* ordered CdSe0.25Te0.75 [Amm2]: GGA-PBEsol average volume per atom 32.7 A^3/atom
* Cu6GaSn [P-6m2]: GGA-PBEsol average volume per atom 13.0 A^3/atom
* Cd4AtCl7 [P1]: r2SCAN meta-GGA average volume per atom 33.6 A^3/atom
* CaFe2SiP [I4mm]: GGA-PBEsol average volume per atom 14.2 A^3/atom
* VW [P4/nmm]: r2SCAN meta-GGA average volume per atom 14.5 A^3/atom
* Ti2NiPtGe2 [P-4m2]: vdW-DF3-opt2 average volume per atom 16.2 A^3/atom
* BeCu2SiSe4 [Amm2]: optPBE-vdW average volume per atom 20.7 A^3/atom
* ordered Rb0.5K0.5SbS2 [C2]: r2SCAN+D3(BJ) average volume per atom 30.2 A^3/atom
* Y2Cu3Ga2 [C2/m]: HSE06 hybrid DFT average volume per atom 18.3 A^3/atom
* YPtPdIn [F-43m]: r2SCAN+SOC average volume per atom 19.2 A^3/atom
* SnGeCSi5 [P222]: GGA-PBEsol average volume per atom 18.8 A^3/atom
* Ca2AlBiO6 [P21/c]: HSE06 hybrid DFT average volume per atom 11.6 A^3/atom
* GaTaO4 [Pna21]: GGA-PBEsol average volume per atom 10.7 A^3/atom
* Nb2Rh2In [I4/mmm]: r2SCAN meta-GGA average volume per atom 16.9 A^3/atom
* ordered Mg2Hf0.5Zr0.5FeRh4 [I4/mmm]: SevenNet-l3i5 (machine-learned potential) average volume per atom 15.5 A^3/atom
* BaAg2SiSe2Te2 [C2]: SevenNet-l3i5 (machine-learned potential) average volume per atom 29.8 A^3/atom
* LiHTe [Pmc21]: GGA-PBEsol average volume per atom 22.3 A^3/atom
* La2PbGe2 [P4/mbm]: GGA-PBEsol average volume per atom 26.2 A^3/atom
* MoWVSnS8 [Cm]: rVV10 average volume per atom 19.6 A^3/atom
* TaTi2SnS8 [P2/m]: BEEF-vdW average volume per atom 22.3 A^3/atom
* Ca2YO3 [C2/m]: MACE-MPA-0 (machine-learned potential) average volume per atom 14.6 A^3/atom
* V7Ge [I4/mmm]: GGA-PBEsol average volume per atom 13.1 A^3/atom
* VCr2 [Fd-3m]: r2SCAN meta-GGA average volume per atom 12.3 A^3/atom
* Hf4Zr8Ag3Au [I4/mmm]: GGA-PBEsol average volume per atom 20.6 A^3/atom